ScIn$_{3}$S$_{6}$ in Pm | r2SCAN+rVV10 | theoretical density 4.06 g/cm³ | E$_{hull}$ (compound itself excluded from the hull) 53 meV/atom | cohesive energy 4.14 eV atom⁻¹
Hf$_{3}$ZnN in Cmcm, face: (0 1 0) | DFT-r2SCAN | (010) surface energy (lowest-energy termination) 1.98 J m⁻² | electron work function ϕ of the (010) facet in its energetically favoured termination 4.10 eV
IrS$_{4}$ in P2$_{1}$/m | r2SCAN+rVV10 | V/N 20 Å³/atom
Sc3WO7 in C2221 | DFT-r2SCAN | magnetic moment per atom 0.0 μB per atom
Zr$_{5}$Co$_{4}$Ni in C2/m | DFT-r2SCAN | B$_{0}$ 132 GPa
K$_{9}$Y$_{3}$Si$_{12}$O$_{32}$F$_{2}$ in P-1 | DFT-r2SCAN | E$_{f}$ -3.0 eV atom⁻¹
VS in P6$_{3}$/mmc, fluorine interstitial (F$_\text{i}$) | DFT-r2SCAN | volume occupied by a single inserted F atom 15.8 Å3 | ΔM$_{tot}$ of the cell on adding one F atom 1 Bohr magnetons
Cu$_{4}$Hg$_{8}$Ga$_{3}$NbS$_{16}$ in I-4 | DFT-r2SCAN | E$_{f}$ -0.4 eV atom⁻¹